Calculated properties

According to GGA-PBE, hcp Re in P63/mmc, no. 194 (biaxial ε_∥ = -1.5%, (10-10) plane) has an electronic density of states near the Fermi level (within about 0.2 eV) of 0.840 states/eV per atom, a strain energy per atom of 14.14 meV/atom and an average in-plane stress (σ_xx + σ_yy)/2 (tensile > 0) of -10.33 GPa.

According to PBE+SOC, W3Ag in Pm-3m, no. 221 has an electronic density of states near the Fermi level (within about 0.2 eV) of 0.608 states/eV per atom and a mean Fermi speed of 5.569 10⁵ m/s.

At the DFT-LDA level, ZrTaC2 in P4/mmm, no. 123 shows an electronic density of states near the Fermi level (within about 0.2 eV) of 0.281 states/eV per atom and a mean Fermi speed of 7.418 10⁵ m/s.

At the r2SCAN meta-GGA level, rhombohedral Bi in R-3m (at 2 GPa) (remark: doubtful) shows an electronic density of states near the Fermi level (within about 0.2 eV) of 0.050 states/eV per atom.

According to GGA-PBEsol, B1 LaP has an electronic density of states near the Fermi level (within about 0.2 eV) of 0.129 states/eV per atom, a G_H of 46.55 GPa, a Young's modulus (Voigt–Reuss–Hill average) of 116.5 GPa, an elastic tensor component C11 of 181.3 GPa, an elastic tensor component C12 of 26.37 GPa and an elastic tensor component C44 of 32.68 GPa.

At the GGA-PBEsol level, Ta2WRu in P4/mmm shows an electronic density of states near the Fermi level (within about 0.2 eV) of 0.449 states/eV per atom, a G_H of 108.2 GPa, a Young's modulus (Voigt–Reuss–Hill average) of 286.5 GPa, an elastic tensor component C11 of 433.2 GPa, an elastic tensor component C12 of 208.2 GPa and an elastic tensor component C13 of 175.2 GPa.

According to optB86b-vdW, Ti2TaC3 in P-3m1, no. 164 has an electronic density of states near the Fermi level (within about 0.2 eV) of 0.263 states/eV per atom.

According to GGA-PBE, VSb2 in I4/mcm, no. 140 has an electronic density of states near the Fermi level (within about 0.2 eV) of 0.810 states/eV per atom.

At the GGA-PBEsol level, HfVN2 in R3m shows an electronic density of states near the Fermi level (within about 0.2 eV) of 0.652 states/eV per atom, a mean Fermi speed of 2.620 10⁵ m/s, a spin polarization near E_F of 45.95 %, a G_H of 70.33 GPa, a Young's modulus (Voigt–Reuss–Hill average) of 188.8 GPa and an elastic tensor component C11 of 299.6 GPa.

At the GGA-PBEsol level, SrSi in Cmcm shows an electronic density of states near the Fermi level (within about 0.2 eV) of 0.388 states/eV per atom, a Drude plasma energy ħω_p averaged over directions of 2.567 eV and a directionally averaged resistivity–mean free path product of 33.73 10⁻¹⁶ Ω m².

At the optB88-vdW level, RuMo in P-3m1, no. 164 (using the RuIr cell parameters) shows an electronic density of states near the Fermi level (within about 0.2 eV) of 0.927 states/eV per atom and a mean Fermi speed of 4.435 10⁵ m/s.

At the GGA-PBEsol level, Mg3S2 in R32, no. 155 shows an electronic density of states near the Fermi level (within about 0.2 eV) of 0.435 states/eV per atom.

At the GGA-PBEsol level, BaAu2 in P6/mmm, no. 191 (biaxial ε_∥ = +0.5%, (10-10) plane) shows an electronic density of states near the Fermi level (within about 0.2 eV) of 0.339 states/eV per atom, a mean Fermi speed of 6.081 10⁵ m/s, a Drude plasma energy ħω_p averaged over directions of 4.223 eV, a directionally averaged resistivity–mean free path product of 22.76 10⁻¹⁶ Ω m², a strain energy per atom of 0.186 meV/atom and an average in-plane stress (σ_xx + σ_yy)/2 (tensile > 0) of 0.256 GPa.

According to GGA-PBEsol, MoGeSi in Fdd2, no. 43 (remark: doubtful) has an electronic density of states near the Fermi level (within about 0.2 eV) of 0.253 states/eV per atom.

At the DFT-LDA level, beta′-MgAg shows an electronic density of states near the Fermi level (within about 0.2 eV) of 0.280 states/eV per atom, a mean Fermi speed of 12.74 10⁵ m/s, a Drude plasma energy ħω_p averaged over directions of 8.533 eV and a directionally averaged resistivity–mean free path product of 9.077 10⁻¹⁶ Ω m².

According to r2SCAN meta-GGA, CrB-type NbB (shear strain of +2.25% between the [010] and [001] directions) has an electronic density of states near the Fermi level (within about 0.2 eV) of 0.228 states/eV per atom, a mean Fermi speed of 6.072 10⁵ m/s, a Drude plasma energy ħω_p averaged over directions of 4.899 eV, a directionally averaged resistivity–mean free path product of 14.27 10⁻¹⁶ Ω m², a strain energy per atom of 3.540 meV/atom and a shear component of the stress tensor of 4.442 GPa.